## rutile polymorph of TiO<sub>2</sub>, epitaxial (110) film at -0.5% misfit strain, orthorhombic Imma
r2SCAN+rVV10 results
remark: not checked against measurements; its symmetry isn't settled
strain energy referenced to the fully relaxed, stress-free cell: 3.1 meV per formula unit
average biaxial stress (+ tensile, − compressive): -3.3 GPa

## TiO<sub>2</sub>:Al (rutile, 2 Al_Ti + 1 V_O in 8 f.u.), film orientation: (110), biaxial strain: 0%, space group: Cm, configuration: lowest in energy found
LDA results
remark: not checked against measurements
strain energy referenced to the fully relaxed, stress-free cell: 0.0 meV per formula unit
average biaxial stress (+ tensile, − compressive): 0.0 GPa

## rutile TiO2 with 2 Al for Ti and 1 O vacancy in 16 formula units, lowest arrangement found, (001) film at -1% biaxial strain, space group Fmm2
LDA results
remark: not checked against measurements; the rutile cell can't hold a distortion that may lower it
strain energy referenced to the fully relaxed, stress-free cell: 6.3 meV per formula unit
average biaxial stress (+ tensile, − compressive): -3.5 GPa

## TiO<sub>2</sub>:Mg (rutile, 1 Mg_Ti + 1 V_O in 8 f.u.), epitaxial (110) film at a biaxial strain of +2%, most stable of the arrangements tested, P1 structure
LDA results
remark: not checked against measurements; for one orientation of the dopants
strain energy referenced to the fully relaxed, stress-free cell: 34.0 meV per formula unit
average biaxial stress (+ tensile, − compressive): 7.8 GPa

## Zr-substituted rutile TiO<sub>2</sub> (1 Zr_Ti per 8-f.u. cell), epitaxial (001) film, 0% in-plane biaxial strain, C2/m symmetry
r2SCAN+rVV10 results
remark: not checked against measurements
strain energy referenced to the fully relaxed, stress-free cell: 0.0 meV per formula unit
average biaxial stress (+ tensile, − compressive): 0.0 GPa

## perovskite polymorph of SrZrO<sub>3</sub>, epitaxial (001) film, -3% in-plane biaxial strain, P21/m symmetry
PBEsol results
remark: not checked against measurements
strain energy referenced to the fully relaxed, stress-free cell: 116.8 meV per formula unit
average biaxial stress (+ tensile, − compressive): -9.3 GPa

## perovskite SrTiO<sub>3</sub> with 4 Sr replaced by Ca in a supercell of 8 formula units, one quasi-random cell, (001) film at -1% biaxial strain, space group Pm
PBEsol results
remark: not checked against measurements; the perovskite cell's tilts and polarity may come from its cation order; for one orientation of the dopants
strain energy referenced to the fully relaxed, stress-free cell: 15.6 meV per formula unit